First-principles data

| crystal | symmetry | system | theory | remark | result |
|---|---|---|---|---|---|
| ordered Hf0.125Ti0.875Si | No. 6 | (001) in-plane biaxial strain of -4.5% | rev-vdW-DF2 | - | density of states within about 0.4 eV of the Fermi level 0.421 states/eV per atom |
| W3Mo5N8 | P-3m1 | -1% uniaxial strain along [1-100] | DFT (PBEsol) | - | volume 9.9 Å³ per atom |
| ZrSi2N4 | No. 11 | - | HSE06@PBE | - | theoretical band gap 3.26 eV |
| PbSi7C8 | No. 156 | - | RPBE | - | theoretical band gap 0.00 eV |
| TiTaC2 | No. 166 | (0001) in-plane biaxial strain of -1.5% | DFT (PBEsol) | - | strain normal to the (0001) plane 0.957 % |
| KBiV2O6 | P4mm | - | PBE+U | - | volume 14.4 Å³ per atom |
| Li2PbGeS4 | No. 113 | - | r2SCAN+rVV10 | doubtful: it includes the strain energy of another functional's geometry | energy relative to the I-42m order 302.3 meV/atom |
| PdCuIn | P3m1 | on the lattice of AgCuIn | RPBE | - | density of states within about 0.2 eV of the Fermi level 0.402 states/eV per atom; mean Fermi velocity 7.919 10⁵ m/s |